At the HISS + transition-state theory with a kT/h prefactor level, a threefold-coordinated Si atom with one dangling bond and three C neighbours, near the interface between SiO2 and the polar (0001) and (000-1) faces of 4H-SiC (model no. 3) (0.6 Å into the 4H-SiC from interface 1, the Si face, (0001), of 4H-SiC against SiO2, total charge +1, reaction: Si-H + H on an anion → bare Si + H2) (remark: one path at one site in one model; the same calculation in HSE06 missed its lab check) shows a zero-point-corrected log10 of the reverse reaction rate in s⁻¹ at 125 °C of 6.2 and a zero-point-corrected log10 of the reverse reaction rate in s⁻¹ at 400 °C of 9.1. According to r2SCAN + transition-state theory with a kT/h prefactor, a Si dangling bond (backed by two Si and one O) near the interface of HfO2 on Si(001) (0.6 Å into the Si from interface 2, the lower (001) face of Si against HfO2, total charge 0, reaction: Si-H + H′2 → Si-H′ + HH′) (remark: one path at one site in one model; the products have a lower arrangement; the same calculation in HSE06 missed its lab check) has a zero-point-corrected log10 of the reverse reaction rate in s⁻¹ at 125 °C of -2.6 and a zero-point-corrected log10 of the reverse reaction rate in s⁻¹ at 400 °C of 3.9. According to HISS + transition-state theory with a kT/h prefactor, oxygen vacancy (V_O) close to the interface between amorphous Al2O3 and amorphous InGaZn4O7 (1.3 Å into the amorphous Al2O3 from interface 2, total charge +2, reaction: H in the O vacancy + H on a nearby anion → the vacancy + H2) (remark: one path at one site in one model; may include a change elsewhere in the stack; not checked against measurements) has a zero-point-corrected log10 of the reverse reaction rate in s⁻¹ at 125 °C of -1.5 and a zero-point-corrected log10 of the reverse reaction rate in s⁻¹ at 400 °C of 4.6. According to HISS + transition-state theory with a kT/h prefactor, a regular Si-Si bond near the interface of Si4O5N2 on Si(001) (0.1 Å into the amorphous Si4O5N2 from interface 2, total charge 0, reaction: Si-Si + HF → Si-F + H-Si) (remark: one path at one site in one model; not checked against measurements) has a zero-point-corrected log10 of the reverse reaction rate in s⁻¹ at 125 °C of -2.2 and a zero-point-corrected log10 of the reverse reaction rate in s⁻¹ at 400 °C of 4.2. At the r2SCAN + transition-state theory with a kT/h prefactor level, threefold-coordinated Si atom bonded to two Si and one O, close to the interface of HfO2/SiO2 on Si(001) (0.5 Å into the Si from interface 4, the lower (001) face of Si against SiO2, total charge +1, reaction: Si-H + H on an anion → bare Si + H2) (remark: one path at one site in one model; the same calculation in HSE06 missed its lab check) shows a zero-point-corrected log10 of the reverse reaction rate in s⁻¹ at 125 °C of 5.9 and a zero-point-corrected log10 of the reverse reaction rate in s⁻¹ at 400 °C of 9.0. According to HSE06 + transition-state theory with a kT/h prefactor, a normal Si-Si bond near the interface between SiO2 and Si0.75Ge0.25(001) strained to the Si lattice constant (1.6 Å into the Si0.75Ge0.25 from interface 1, total charge +1, reaction: Si-H-Si → Si-Si + H on a nearby anion) (remark: one path at one site in one model; the products have a lower arrangement; not checked against measurements) has a zero-point-corrected log10 of the reverse reaction rate in s⁻¹ at 125 °C of 3.9 and a zero-point-corrected log10 of the reverse reaction rate in s⁻¹ at 400 °C of 7.8. According to HSE06 + transition-state theory with a kT/h prefactor, a Si dangling bond (backed by two Si and one Ge, a model of the Pb1 centre) near the interface of SiO2 on pseudomorphic Si0.5Ge0.5(001) with the in-plane lattice constant of Si (1.0 Å into the Si0.5Ge0.5 from interface 1, total charge +1, reaction: Si-H → bare Si + H in a nearby bond) (remark: one path at one site in one model; this method missed its lab check) has a zero-point-corrected log10 of the reverse reaction rate in s⁻¹ at 125 °C of 6.1 and a zero-point-corrected log10 of the reverse reaction rate in s⁻¹ at 400 °C of 9.1. At the HSE06 + transition-state theory with a kT/h prefactor level, an O vacancy near the interface of amorphous HfO2 on amorphous InGaZnO4 (2.0 Å into the amorphous InGaZnO4 from interface 2, total charge +2, reaction: H in the O vacancy + H on a nearby anion → the vacancy + H2) (remark: one path at one site in one model; an end point may not be fully relaxed; may include a change elsewhere in the stack; a higher saddle may be missing; not checked against measurements) shows a zero-point-corrected log10 of the reverse reaction rate in s⁻¹ at 125 °C of 2.2 and a zero-point-corrected log10 of the reverse reaction rate in s⁻¹ at 400 °C of 6.8. According to HISS + transition-state theory with a kT/h prefactor, a regular O atom near the interface of amorphous SiO2 on amorphous InGaZnO4 (model 2) (5.7 Å into the amorphous SiO2 from interface 2, total charge +1, reaction: O-H → H on another O, sought towards the channel's middle) (remark: one path at one site in one model; not checked against measurements) has a zero-point-corrected log10 of the reverse reaction rate in s⁻¹ at 125 °C of 9.6 and a zero-point-corrected log10 of the reverse reaction rate in s⁻¹ at 400 °C of 11.2. At the HSE06 + transition-state theory with a kT/h prefactor level, a near-interface Si dangling-bond defect backed by one Si and two O in SiO2 on Si(110) (1.4 Å into the amorphous SiO2 from interface 1, total charge -1, reaction: Si-H + H in a bond of the channel → bare Si + H2) (remark: one path at one site in one model; the bonds that change differ from those named; the products have a lower arrangement; this method missed its lab check) shows a zero-point-corrected log10 of the reverse reaction rate in s⁻¹ at 125 °C of 6.9 and a zero-point-corrected log10 of the reverse reaction rate in s⁻¹ at 400 °C of 9.6. At the r2SCAN + transition-state theory with a kT/h prefactor level, a dangling bond on an N atom bonded to three Ga, near the Al2O3–GaN(0001) interface (1.0 Å into the GaN from interface 2, the N face, (000-1), of GaN against Al2O3, total charge +1, reaction: among the atoms of N-H + H on an anion, a step that breaks N-H, O-H, Al-O, Al-O and Al-O and forms N-H, O-Al and O-H) (remark: one path at one site in one model; a more direct path may be much lower; more than one step, with one saddle converged; not checked against measurements) shows a zero-point-corrected log10 of the reverse reaction rate in s⁻¹ at 125 °C of -3.2 and a zero-point-corrected log10 of the reverse reaction rate in s⁻¹ at 400 °C of 3.6. According to RPBE + transition-state theory with a kT/h prefactor, V_O near the interface of HfO2/SiO2 on Si0.75Ge0.25(001) pseudomorphically strained to Si (0.7 Å into the amorphous SiO2 from interface 1, the upper (001) face of Si0.75Ge0.25 against SiO2, total charge 0, reaction: Si-Si + H2 → Si-H + H-Si) (remark: one path at one site in one model; not checked against measurements) has a zero-point-corrected log10 of the reverse reaction rate in s⁻¹ at 125 °C of -13.6 and a zero-point-corrected log10 of the reverse reaction rate in s⁻¹ at 400 °C of -2.5. At the r2SCAN + transition-state theory with a kT/h prefactor level, oxygen vacancy (V_O) close to the interface between amorphous Al2O3 and amorphous In3GaZn2O8 (0.4 Å into the amorphous Al2O3 from interface 2, total charge +1, reaction: H in the O vacancy → the vacancy + H on a nearby anion) (remark: one path at one site in one model; the products have a lower arrangement; not checked against measurements) shows a zero-point-corrected log10 of the reverse reaction rate in s⁻¹ at 125 °C of 8.9 and a zero-point-corrected log10 of the reverse reaction rate in s⁻¹ at 400 °C of 10.8. According to HISS + transition-state theory with a kT/h prefactor, regular network O atom close to the interface of amorphous Al2O3 on amorphous InGa3Zn2O8 (3.1 Å into the amorphous Al2O3 from interface 2, total charge +1, reaction: O-H → H on another O, sought towards the channel's middle) (remark: one path at one site in one model; not checked against measurements) has a zero-point-corrected log10 of the reverse reaction rate in s⁻¹ at 125 °C of 10.2 and a zero-point-corrected log10 of the reverse reaction rate in s⁻¹ at 400 °C of 11.6. According to HISS + transition-state theory with a kT/h prefactor, a vacant O site near the interface of orthorhombic-phase Hf0.5Zr0.5O2(100) on amorphous SiO2 (0.3 Å into the orthorhombic Hf0.5Zr0.5O2 from interface 1, total charge 0, reaction: the O vacancy + H2 → 2 H on its cations) (remark: one path at one site in one model; the bonds that change differ from those named; not checked against measurements) has a zero-point-corrected log10 of the reverse reaction rate in s⁻¹ at 125 °C of -9.1 and a zero-point-corrected log10 of the reverse reaction rate in s⁻¹ at 400 °C of 0.1. At the r2SCAN+rVV10 + transition-state theory with a kT/h prefactor level, a dangling bond on an N atom bonded to three Ga, near the SiO2–GaN(1-100) interface (0.8 Å into the GaN from interface 1, total charge 0, reaction: N• + H2 → N-H + H) (remark: one path at one site in one model; the products have a lower arrangement; not checked against measurements) shows a zero-point-corrected log10 of the reverse reaction rate in s⁻¹ at 125 °C of 8.0 and a zero-point-corrected log10 of the reverse reaction rate in s⁻¹ at 400 °C of 10.3. At the HSE06 + transition-state theory with a kT/h prefactor level, an O vacancy near the interface of amorphous Al2O3 on amorphous InGaZnO4 (1.4 Å into the amorphous Al2O3 from interface 2, total charge +2, reaction: H in the O vacancy + H on a nearby anion → the vacancy + H2) (remark: one path at one site in one model; the end differs between HSE06 and r2SCAN; not checked against measurements) shows a zero-point-corrected log10 of the reverse reaction rate in s⁻¹ at 125 °C of 6.0 and a zero-point-corrected log10 of the reverse reaction rate in s⁻¹ at 400 °C of 9.1. According to RPBE + transition-state theory with a kT/h prefactor, oxygen vacancy (V_O) close to the interface between amorphous HfO2 and amorphous In2O3 (2.0 Å into the amorphous HfO2 from interface 1, total charge 0, reaction: the O vacancy + H2 → 2 H on its cations) (remark: one path at one site in one model; the H2 is bound to the site; a lower spin state wasn't relaxed; not checked against measurements) has a zero-point-corrected log10 of the reverse reaction rate in s⁻¹ at 125 °C of 1.3 and a zero-point-corrected log10 of the reverse reaction rate in s⁻¹ at 400 °C of 6.3. According to HSE06 + transition-state theory with a kT/h prefactor, a regular Al-O bond near the interface of Al2O3 on cation-terminated In0.5Ga0.5As(001) (1.3 Å into the amorphous Al2O3 from interface 1, the upper cation-terminated (001) face of In0.5Ga0.5As against Al2O3, total charge 0, reaction: among the atoms of Al-O + H2, a step that breaks Ga-O, O-Al, O-Al and H-H and forms Ga-H, In-O and O-H) (remark: one path at one site in one model; a more direct path may be much lower; not checked against measurements) has a zero-point-corrected log10 of the reverse reaction rate in s⁻¹ at 125 °C of 1.8 and a zero-point-corrected log10 of the reverse reaction rate in s⁻¹ at 400 °C of 6.6. At the HSE06 + transition-state theory with a kT/h prefactor level, regular network O atom close to the interface of amorphous HfO2 on amorphous In3GaZn2O8 (2.1 Å into the amorphous HfO2 from interface 2, total charge +1, reaction: O-H → H on another O, sought towards the channel's middle) (remark: one path at one site in one model; not checked against measurements) shows a zero-point-corrected log10 of the reverse reaction rate in s⁻¹ at 125 °C of 7.9 and a zero-point-corrected log10 of the reverse reaction rate in s⁻¹ at 400 °C of 10.2. According to HISS + transition-state theory with a kT/h prefactor, an N dangling bond (backed by two Si) near the interface of Si3N4 on the polar faces of Al0.25Ga0.75N (4.8 Å into the amorphous Si3N4 from interface 2, the N face, (000-1), of Al0.25Ga0.75N against Si3N4, total charge 0, reaction: N• + H2 → N-H + H) (remark: one path at one site in one model; not checked against measurements) has a zero-point-corrected log10 of the reverse reaction rate in s⁻¹ at 125 °C of 5.7 and a zero-point-corrected log10 of the reverse reaction rate in s⁻¹ at 400 °C of 8.9. According to HISS + transition-state theory with a kT/h prefactor, a regular O atom near the amorphous Al2O3/bixbyite In2O3(001) interface (5.1 Å into the amorphous Al2O3 from interface 2, total charge +1, reaction: O-H → H on another O, sought towards the channel's middle) (remark: one path at one site in one model; not checked against measurements) has a zero-point-corrected log10 of the reverse reaction rate in s⁻¹ at 125 °C of 9.3 and a zero-point-corrected log10 of the reverse reaction rate in s⁻¹ at 400 °C of 11.0. At the LC-ωPBE + transition-state theory with a kT/h prefactor level, the •Ga≡N3 defect near the Al2O3/Al0.25Ga0.75N(0001) interface (0.9 Å into the Al0.25Ga0.75N from interface 1, the Ga face, (0001), of Al0.25Ga0.75N against Al2O3, total charge 0, reaction: Ga• + NH3 → Ga-NH2 + H) (remark: one path at one site in one model; the released atom ends up bonded, not free; not checked against measurements) shows a zero-point-corrected log10 of the reverse reaction rate in s⁻¹ at 125 °C of 7.4 and a zero-point-corrected log10 of the reverse reaction rate in s⁻¹ at 400 °C of 9.9. At the r2SCAN + transition-state theory with a kT/h prefactor level, a threefold-coordinated Ge with a dangling bond, bonded to two Ge and one Si, near the interface of SiO2 on strain-relaxed Si0.25Ge0.75(001) (0.5 Å into the Si0.25Ge0.75 from interface 2, total charge 0, reaction: Ge• + H2 → Ge-H + H) (remark: one path at one site in one model; the released atom ends up bonded, not free; the same calculation in HSE06 missed its lab check) shows a zero-point-corrected log10 of the reverse reaction rate in s⁻¹ at 125 °C of 2.4 and a zero-point-corrected log10 of the reverse reaction rate in s⁻¹ at 400 °C of 6.9.